Formula & Symmetry & System & expt. & Theory & Remark & Result \\
\hline
AlHf2NbO8 & I-4m2 & - & - & r²SCAN & - & harmonic mean of the directional hole effective masses 2.104 mₑ \\
cubic RbKHgTe & F$\bar{4}$3m & - & - & LDA & - & harmonic mean of the directional hole effective masses 0.469 mₑ; shear modulus (VRH average) 10.88 GPa; polycrystalline Young's modulus (Hill) 27.75 GPa; elastic stiffness coefficient c$_{11}$ 29.91 GPa; elastic stiffness coefficient c$_{12}$ 15.99 GPa \\
HgWO4 & I41/a & - & - & GGA-PBEsol & - & harmonic mean of the directional hole effective masses 2.069 mₑ \\
K2NiF4-type dicalcium germanate & - & - & - & PBEsol+D3 & - & harmonic mean of the directional hole effective masses 1.240 mₑ \\
cassiterite (tin(IV) oxide) & - & -0.75% equibiaxial strain in (100) & - & GGA-PBEsol & - & harmonic mean of the directional hole effective masses 1.459 mₑ; ΔE vs. the undeformed cell 1.189 meV/atom; average in-plane stress (σ$_{xx}$ + σ$_{yy}$)/2 (tensile > 0) -1.926 GPa \\
C14H12Br4 & P-1 & at 0.5 GPa & - & LDA & doubtful & harmonic mean of the directional hole effective masses 1.855 mₑ \\
tetragonal chromous oxide & P4$_{2}$/mmc & -0.8% equibiaxial strain in (001) & - & TASK & doubtful & harmonic mean of the directional hole effective masses 2.921 mₑ \\
cinnabar-type HgSe & P3221 & +2.4% shear strain between [11-20] and [1-100] & unstrained HgSe (zinc blende, F-43m): hole mass = 0.78 m_e (single value) & rev-vdW-DF2 & - & harmonic mean of the directional hole effective masses 0.869 mₑ; median optical transition energy 2.926 eV; ΔE vs. the undeformed cell 0.714 meV/atom; shear component of the stress tensor 0.360 GPa \\
AgAuB2S4 & I-4, tetragonal & - & - & r²SCAN & - & harmonic mean of the directional hole effective masses 0.801 mₑ \\
monoclinic C$_{2}$N$_{2}$O$_{6}$S$_{2}$ & C2/c & - & - & rVV10 & doubtful & harmonic mean of the directional hole effective masses 7.741 mₑ \\
tetragonal potassium metaniobate & - & -2% equibiaxial strain in (110) & - & HSE & doubtful & harmonic mean of the directional hole effective masses 1.381 mₑ \\
monoclinic CdBH$_{5}$ & C2/c & -1% equibiaxial strain in (001) & - & GLLB-SC & - & harmonic mean of the directional hole effective masses 1.161 mₑ \\